## FrRbKNaOBr<sub>2</sub> [Imm2]
DFT (r2SCAN) results
average distance from Na to its 2 nearest neighbors: 2.318 Å